DFT results

According to SCAN+rVV10, tetragonal AuAg2S2 [I4/mmm] has a calculated band-gap energy of 0.00 eV.
At the r²SCAN+SOC level, hexagonal YPd2Sb(10-10) surface [P63/mmc] (slab thickness = 11.7 Å) shows a DOS within ~0.2 eV of EF of 0.608 states/eV per atom.
At the DFT (LDA) level, the (001) surface of Cr2As [P4/nmm] (12.4 Å film) shows a DOS within ~0.2 eV of EF of 0.853 states/eV per atom, a spin polarisation of the electronic states near the Fermi level of 5.46 % and a largest on-site spin moment of 1.622 Bohr magnetons.
At the DFT-PBEsol level, hexagonal NbCuSe2(11-20) surface [P63mc] (slab thickness = 8.8 Å) shows a DOS within ~0.2 eV of EF of 0.394 states/eV per atom.
According to r²SCAN+D3(BJ), monoclinic Hf2SnSe5Te [Cm] has a calculated occupied-unoccupied gap of 0.145 eV.
At the hybrid DFT (HSE06) level, a neutral iridium vacancy defect (Vac_Ir) (site 2 of 3) in orthorhombic Mo2Ir5Pt [Amm2] (32-site supercell) shows a DOS within ~0.4 eV of EF of 0.551 states/eV per atom.
According to BEEF-vdW, a neutral O vacancy in a sheet of VOF3 (40-atom cell, from the pure elements) (remark: doubtful: it includes the strain energy of another functional's geometry) has an E_f of 2.69 eV.
According to DFT (r2SCAN), a neutral barium vacancy defect (Vac_Ba) in hexagonal BaCaGa2Si2 [P63/mmc] (36-atom supercell, elemental reference states) has an E_f of 2.55 eV.